Computed values

clean Si(001)-(2×1) surface, band of the bend of OH bonded to Si (mixed with the Si-O stretch of OH bonded to Si; one mode per cell) at the reacting site after the step H2O(g) → OH* + H* (at the two atoms of one dimer (bare Si and bare Ge)), 2.4 nm² cell | rev-vdW-DF2 (remark: the product may have lower forms) | harmonic wavenumber: 774 cm-1
otherwise clean Ge(001)-2×1, reaction SbH2* → SbH* + H* (decomposition of an adsorbed fragment; the group's H moves to a surface Ge atom that is bonded to its site, and its Sb atom bonds to a surface Ge atom that is bonded to its site) at neighbouring atoms of two dimers in one row (Ge-SbH2 and Ge-H), 2.56 nm² cell | HSE06-D3(BJ)//r2SCAN+rVV10 (remark: not checked against measurements) | reaction energy to the product, at the best site found: -0.48 eV
amorphous InZnO_x (In/Zn = 1/2), O atom (neighbours Zn at 1.90 Å (which has 4 O), Zn at 1.92 Å (4 O), Zn at 1.96 Å (4 O), Zn at 2.16 Å (4 O); 3.8 Å from the defect) at an O vacancy holding one H (charge -1; as H on metal; the missing O was bonded to 2 In and 2 Zn; nearest metals Zn at 1.9 Å, In at 1.9 Å, Zn at 2.4 Å, In at 2.6 Å and Zn at 3.0 Å) | HSE06 ΔSCF on r2SCAN geometries (remark: not checked against measurements; a learned potential made the glass; it may ionize in a larger cell; metals trap two of the electrons, and in HSE06 such forms are almost never as stable as charge +1; without the cell's charged background, about 0.2 eV higher per unit of positive charge) | O 1s chemical shift in binding energy, referenced to the average of all O sites in the defect-free film: 0.02 eV
amorphous GaZnO_x (Ga/Zn = 5/1), Ga atom (with a share of the trapped electrons; neighbours O at 1.89, 1.91 and 1.96 Å; nearest metal Ga at 2.50 Å; 1.57 Å from the defect) at an O vacancy (charge 0; the missing O was bonded to 3 Ga; nearest metals Ga at 1.6 Å, Ga at 1.6 Å, Ga at 2.9 Å, Zn at 3.7 Å and Ga at 3.7 Å) | LAK on r2SCAN geometries (remark: such values missed their lab check; a learned potential made the glass) | gallium-71 quadrupolar coupling C_Q: -29.7 MHz | EFG tensor asymmetry: 0.34
amorphous InGaO_x (In/Ga = 1/2), Ga atom (bonded to 4 O; 3.38 Å from the defect) at an O vacancy (charge 0; the missing O was bonded to 3 Ga; nearest metals Ga at 1.5 Å, Ga at 1.5 Å, Ga at 2.4 Å, Ga at 3.0 Å and Ga at 3.0 Å) | LAK on r2SCAN geometries (remark: such values missed their lab check; a learned potential made the glass) | gallium-71 quadrupolar coupling C_Q: -24.7 MHz
gas-phase ligand-exchange reaction GeH4 + SiCl4 → GeH3Cl + SiHCl3 | PW6B95-D3(BJ)//ωB97X-D3(BJ) (remark: not checked against measurements) | singlet TS enthalpy relative to isolated reactants (T = 298 K): 189.2 kJ/mol
4H-SiC (space group P63mc), Mg on Si's site next to O on C's site, in its lowest form at each charge | DD-r2SCAN (remark: not checked against measurements) | (-/0) charge transition level above the VBM: 3.08 eV | rate of change with pressure of E_T − E_V for the (0/-1) level: 20 meV/GPa | pressure dependence of the (0/-1) level depth below E_C, d(E_C − E_T)/dP: -17 meV/GPa
NTa (space group P-62m), Sn_i migration | optB86b-vdW on r2SCAN geometries (remark: not checked against measurements; may not be converged with the cell's size) | solution energy at the highest saddle point, relative to bulk Sn: 14.26 eV
slab of Si0.5Ge0.5(100) with OH and H bonded to the Si and Ge atoms of each dimer, respectively, on alternating sides of the row, etch step (*GeH)(*Si)2Si(OH) + H2O(g) + H2O(g) → (*GeH)(*Si)Si(OH)2 + *SiH + H2O(g) (H2O breaking the Si-Si back bond, with a second H2O as the proton's relay), at the Si that starts bonded to O at 1.66, Si at 2.35, Si at 2.36 and Ge at 2.47 Å, whose 2.36 Å bond breaks, 1.22 nm² cell | HSE06-D3(BJ)//r2SCAN+rVV10 with a ωB97M-V cluster correction (remark: r2SCAN+rVV10 missed its lab check on barriers; one random arrangement of the alloy) | energy barrier from the adsorbed reactants to the transition state: 1.94 eV | E_TS (relative to separated reactants): 0.71 eV | energy barrier for the back reaction from the adsorbed product complex: 1.98 eV
amorphous InGaO_x (In/Ga = 1/5), O atom (bonded to 3 Ga; 2.78 Å from the defect) at an O vacancy holding one H (charge +1; as H on metal; the missing O was bonded to 3 Ga; nearest metals Ga at 1.5 Å, Ga at 1.9 Å, Ga at 3.4 Å, Ga at 3.6 Å and Ga at 3.6 Å) | HSE06 on r2SCAN geometries (remark: such values missed their lab check; a learned potential made the glass; includes a lasting rearrangement of the glass) | ¹⁷O QCC (C_Q): 5.67 MHz
polar orthorhombic (Pca21) HfO2 with Si on 6.25% of the cation sites and Ti on 6.25% of the cation sites, stress-free, one quasi-random Hf28Si2Ti2O64 cell, single domain, axis 1 the long one and 3 along the polarization as counted from fluorite | PBEsol (remark: not checked against measurements; the polar phase is strongly distorted) | e33: -2.13 C/m² | e31: -2.44 C/m² | e32: -1.03 C/m² | e15: -0.39 C/m² | e24: 0.81 C/m²
Mg_2 on α-Al2O3(0001) with 15.3 μ-OH per nm² (hydroxylated surface), lowest form found, unreacted with the surface | PBEsol (remark: the same calculation in r2SCAN+rVV10 missed its lab check; the flat form isn't level) | E_b = [n E_adatom/slab − E_cluster/slab − (n − 1) E_slab]/n: 0.03 eV | energy required to detach a single atom from the cluster onto the bare surface as an isolated adatom: 0.07 eV | energy per atom relative to the bulk metal: 1.27 eV | average binding energy per atom of the supported cluster, free-atom reference (positive = bound): 0.45 eV
Sn_6/β-Si3N4(10-10) with surface NH2 and NH densities of 4.5 and 4.5 nm⁻², respectively, lowest form found, unreacted with the surface | HSE06+D3(BJ)//r2SCAN+rVV10 (remark: the same calculation in r2SCAN+rVV10 missed its lab check; may include a change of the surface itself) | E_b = [n E_adatom/slab − E_cluster/slab − (n − 1) E_slab]/n: 1.38 eV
a single Pd adatom at an A step (with a square microfacet) of Ru(0001) | RPBE (remark: the same calculation in r2SCAN+rVV10 missed its lab check on barriers) | diffusion barrier for hops on the terrace above the step: 0.155 eV | diffusion barrier for hopping along the lower step edge: 0.477 eV | activation energy for hopping down over the step edge, starting at the upper edge: 0.572 eV | Ehrlich–Schwöbel barrier via hopping (saddle-point energy at the step minus that on the terrace): 0.343 eV | interlayer diffusion barrier by the exchange (push-out) mechanism, from the upper step edge: 0.992 eV | ESB for descent by exchange (descent transition state relative to terrace transition state): 0.764 eV
zinc-blende ZnS(110) at 1 ML H2S (one per top Zn), a third of it split into SH and H, Cl atom (bonded to Mo; one of 2 alike) of intact adsorbed MoO2Cl2, coverage 0.82 per nm² | r2SCAN+rVV10 (remark: the surface is metastable, as it has a lower form) | bond length d(Cl-Mo): 2.34 Å | height relative to the topmost heavy atom of the surface before adsorption: 1.6 Å
SiO2 layer on the 4H-SiC(11-20) surface, Si vacancy (charge -2; spin moment 2 μB; 3.8 Å into the 4H-SiC from the interface; nearest its centre are C at 2.0 Å, C at 2.1 Å and C at 2.1 Å) in a stack | PBEsol on HSE06 geometries (remark: atoms' shifts narrowly missed their lab check; one small model of the interface) | defect-induced C 1s core-level binding-energy shift without final-state effects, for an individual atom 2.0 Å from the defect centre: -1.59 eV | initial-state C 1s core-level shift (CLS) in binding energy due to the defect for a single atom at 2.1 Å from its centre (3rd highest in value of 3 inequivalent sites there): -2.17 eV | defect-induced chemical shift of the carbon 1s binding energy (initial state, one atom, 2nd highest value among 3 environments at 2.1 Å from the defect centre): -0.87 eV | defect-induced C 1s BE shift without final-state effects (one atom 2.1 Å from the defect center, maximum signed value of the 3 site types there): -0.78 eV | initial-state Si 2p core-level binding-energy shift from the defect, 2-atom mean at 3.0 Å from the defect's centre, sort ranked 3rd highest in value of 3 there: -1.19 eV | defect-induced chemical shift of the silicon 2p binding energy (initial state, one atom, 2nd highest value among 3 environments at 3.0 Å from the defect centre): -0.98 eV
amorphous In-Ga-Zn oxide (In:Ga:Zn = 5:1:6), Zn atom (bonded to 4 O at 1.88 to 2.09 Å), defect-free, quenched sample 6 | LAK on r2SCAN geometries (remark: such values missed their lab check; a learned potential made the glass) | ⁶⁷Zn C_Q: -26.1 MHz
amorphous In-Ga oxide (In:Ga = 2:1), O atom (of a hydroxyl; neighbours In at 2.15 Å (which has 6 O), In at 2.16 Å (6 O); H at 0.969 Å; 0.97 Å from the defect) at interstitial H (charge +1; as a hydroxyl; nearest metals In at 2.5 Å, In at 2.6 Å, In at 2.8 Å, Ga at 2.9 Å and In at 3.0 Å), 1 eV broadening, energy scale calibrated to ZnO's measured peak | r2SCAN with a full core hole (remark: not checked against measurements; a learned potential made the glass; includes a lasting rearrangement of the glass) | X-ray absorption cross-section σ at O K-edge peak 1 of 3: 1.31 Mb | σ_abs at O K-edge peak 2 of 3: 0.69 Mb | O K-edge NEXAFS cross section at the 3rd of 3 maxima: 0.45 Mb
amorphous InGaZnO_x (In/Ga/Zn molar ratio 4/1/1), Ga atom (bonded to 4 O; 3.44 Å from the defect) at an O vacancy holding one H (charge -1; as H on metal; the missing O was bonded to 4 In; nearest metals In at 1.8 Å, In at 2.1 Å, In at 2.5 Å, In at 2.5 Å and Ga at 3.4 Å) | HSE06 on r2SCAN geometries (remark: such values missed their lab check; a learned potential made the glass; it may ionize in a larger cell; metals trap two of the electrons, and in HSE06 such forms are almost never as stable as charge +1) | gallium-71 quadrupolar coupling C_Q: 11.1 MHz
Ir(acac)(CO)2* → Ir(CH3C(O)CC(CH3)O)(CO)2* + H* on Ir(211) with an Al precoverage of 4.4 per nm², 1.82 nm² cell, acac: acetylacetonate | harmonic transition-state theory on optB88-vdW//rev-vdW-DF2 (remark: the same calculation in rev-vdW-DF2 missed its lab check on clean surfaces' barriers; an adsorbed state may be short-lived; only an estimate, as no saddle converged; may be too fast, as any rise to the separated fragments isn't counted) | lg(k_fwd/s⁻¹) at 200 °C: 8.4 | lg(k_fwd/s⁻¹) at 300 °C: 8.7 | lg(k_fwd/s⁻¹) at 400 °C: 8.9
aqueous cleavage of the Si-O bond of Si(OH)2-O in the ring Si(OH)2O(Si(OH)2O) (a cluster model of strained SiO2) by H3PO4, 3 further explicit waters, etchant at 1 mol/L, associative path | PBE0-D3(BJ)/SMD//B3LYP-D4 (remark: this method missed its lab check) | Gibbs free energy of the first intermediate (adduct) relative to the separated reactants at 25 °C: -5.7 kJ/mol
GaAs(110) (clean surface), surface Ga atom (bonded to 3 As, and to P of the adsorbate; 0.5 Å below the adsorbate-free surface's top heavy atom) beside intact adsorbed PH3, coverage 0.74 per nm² | r2SCAN ΔSCF on r2SCAN+rVV10 geometries (remark: its lab check passed, but had no case like this; its calibration, in a metal, may not carry over) | binding energy E_b of the gallium 2p3/2 level with respect to the vacuum level of the surface without adsorbates (calibrated to one measured line): 1121.93 eV
fluorine-terminated m-HfO2(-111) with a F surface density of 18.3 nm⁻², ligand transfer F* + TiCl4 → Cl* + TiFCl3, which hands Cl to a top Hf atom (originally bonded to 5 F and 3 O; already with 2 Cl in place of as many F; already 2.8 Å from its original site), 1.31 nm² cell | transition-state theory on r2SCAN+rVV10 (remark: this method missed its lab check on barriers; a higher saddle may lie on the way; a ligand has nearly transferred in the adsorbed state; a lower path may exist; the barrier may be largely the molecule's release from another site; the starting surface has a lower form; the surface is metastable, as it has a lower form) | common logarithm of the elementary-step rate constant in s⁻¹ at 150 °C, referenced to the adsorbed state: -6.1 | common logarithm of the elementary-step rate constant in s⁻¹ at 250 °C, referenced to the adsorbed state: -2.6 | common logarithm of the elementary-step rate constant in s⁻¹ at 350 °C, referenced to the adsorbed state: -0.2
HfSiO4 (space group I41/amd), Al on Si's site next to Y on Hf's site, charge -1, spin 1/2, about Cs symmetry, nucleus: Hf with 8 O at 2.09 to 2.26 Å, 2.26 Å from the atom with the most spin | r2SCAN on HSE06 geometries (remark: the isotropic part lacks core polarization) | isotropic component of the ¹⁷⁷Hf hyperfine tensor: -12.7 MHz | ¹⁷⁷Hf dipolar HFC A_dip (A∥ = A_iso + 2A_dip): -0.58 MHz
amorphous Ga2O3, Ga atom (bonded to 4 O; 2.96 Å from the defect) at an O vacancy (charge +2; the missing O was bonded to 3 Ga; nearest metals Ga at 1.9 Å, Ga at 2.2 Å, Ga at 2.9 Å, Ga at 3.0 Å and Ga at 3.2 Å) | r2SCAN (remark: not checked against measurements; a learned potential made the glass; includes a lasting rearrangement of the glass; without the cell's charged background, about 0.2 eV higher per unit of positive charge; with the core hole its sign may differ) | initial-state Ga 1s core-level binding energy shift relative to the Ga average in the defect-free film: 0.28 eV | initial-state chemical shift of the Ga 1s XPS binding energy from the same atom's defect-free value: 0.12 eV
CdSe (space group P6_3mc), cleavage along the (10-10) plane, wurtzite structure, cut between atomic planes 2.50 Å apart, with Cd and Se outermost on both sides | r2SCAN | unrelaxed E_sep (opening δ = 1.05 Å): 0.698 J/m2 | unrelaxed E_sep (opening δ = 1.4 Å): 0.870 J/m2 | unrelaxed E_sep (opening δ = 1.9 Å): 1.017 J/m2 | unrelaxed E_sep (opening δ = 2.6 Å): 1.113 J/m2 | unrelaxed E_sep (opening δ = 3.6 Å): 1.157 J/m2 | rigid separation energy in the large-separation limit: 1.176 J/m2
single Cl-for-O substitution in a low-density model of amorphous InGaZnO4 at 5.53 g/cm³, at an O site originally bonded to Zn at 2.07 Å, In at 2.09 Å, In at 2.15 Å, Zn at 2.17 Å, Fermi level at the conduction band minimum, against ½Cl2 and ½O2 | DD-PBE0 (remark: a learned potential made the glass; not checked against measurements; one site in one model; includes a lasting rearrangement of the glass) | E_f (q = +1): 2.10 eV
SiO2, recoiling Si atom, α-quartz structure, bonded to 4 O, 180-atom cell at 0 K, kicked along [-0.06 -0.94 1 0.29], 48° from pointing at a bonded neighbour, on a line that passes 1.2 Å from the O atom 1.1 Å ahead, one trajectory after a recoil of 35.7 eV | PBEsol on r2SCAN geometries (remark: not checked against measurements) | highest potential energy of any trajectory frame, referenced to the ideal crystal: 26.99 eV
SiH2CH2CHCH2* → CH2CHCH2* + SiH2* on the Ni/Si-terminated NiSi(010) surface (b < a < c) | rev-vdW-DF2 | C-Si bond length in the transition state (breaking bond): 2.26 Å | transition-state imaginary-mode wavenumber with immobile slab atoms, sign dropped: 167 cm-1 | total net Bader charge of the adsorbed species in the TS geometry: -1.13 e | ZPE correction to E_a,fwd: -0.06 eV
H-covered Ge(001)-2×1, reaction Cl(g) + H* → HCl(g) (abstraction by a radical) at a surface Ge atom, 2.56 nm² cell | r2SCAN+rVV10 (remark: this method missed its lab check on barriers; no saddle was found; the barrier from the intact adsorbed state is unknown; the path is probably at a poor site) | E_a (relative to the path's starting point): 0.00 eV | overall energy barrier including desorption (largest rise from any state to a later one): 0.24 eV
reactant complex of the gas-phase protolysis Rh(EtCp)(cod) + HCl → Rh(cod)Cl + EtCpH, singlet; EtCpH: 1-ethylcyclopentadiene, cod: 1,5-cyclooctadiene | ωB97M-V//ωB97X-D3(BJ) (remark: not checked against measurements) | enthalpy minus the summed enthalpies of the isolated reactants, all at 298 K: -28.8 kJ/mol
wurtzite Zn0.67Mg0.33O with In on 4.17% of the cation sites and compensating vacancies on 2.08% of the cation sites, stress-free, one quasi-random Zn29Mg16In2O48 cell, single domain | r2SCAN (remark: not checked against measurements) | elastic stiffness C11: 196 GPa | elastic stiffness C12: 115 GPa | elastic stiffness C13: 98 GPa | elastic stiffness C33: 156 GPa | elastic stiffness C44: 44 GPa